## B3 AlSb, +2.4% isotropic strain within the (111) plane
HSE06@PBE results
computed smallest direct gap: 1.674 eV
experiment: unstrained AlSb (F-43m): smallest direct gap 2.22 eV (300 K)

## monoclinic Ga2InYO6 in Cm, no. 8
HSE06@PBE results
computed band gap: 3.48 eV

## cubic HfSrO3 in Pm-3m, no. 221, in the unit cell of SrTiO3
HSEsol results
computed band gap: 5.46 eV
experiment: unstrained HfSrO3 (cubic perovskite, Pm-3m): band gap 6.1 eV

## Sn2RuTaO6 in Pmm2
MACE-MPA-0 (machine-learned potential) results
lowest optical phonon at the zone centre (negative if imaginary): -88.94 cm⁻¹

## rhombohedral Sb in R-3m, no. 166, -0.75% uniaxial strain parallel to [1-100]
GGA-PBE results
remark: doubtful
density of states within about 0.2 eV of the Fermi level: 0.069 states/eV per atom

## zinc-blende CdS in F-43m, no. 216, +1.5% isotropic strain within the (111) plane
GW (G₀W₀@PBE) results
computed band gap: 1.81 eV
experiment: unstrained CdS (cubic, F-43m): band gap 2.41 eV

## rhombohedral Sn2CdMgO6 in R3, no. 146
GGA-PBEsol results
hole mass (harmonic mean over directions): 2.179 m_e

## CrSe2, sheet, +4% in-plane uniaxial strain perpendicular to the shortest lattice vector
r2SCAN meta-GGA results
magnetic moment: 0.76 μB per atom

## tetragonal In2SbP in P-4m2, no. 115
PET-OMAD-S (machine-learned potential) results
remark: without LO-TO splitting
highest zone-center phonon: 281 cm⁻¹

## tetragonal Ru2LaKO6 in I-42m, no. 121
HSE06 hybrid DFT results
computed band gap: 0.00 eV

## hexagonal HgKSb in P63/mmc, no. 194
GGA-PBEsol results
bulk modulus: 25 GPa

## cubic MoK3F6 in Fm-3m, no. 225, 15 GPa
GGA-PBEsol results
largest spin moment on one atom: 2.471 μB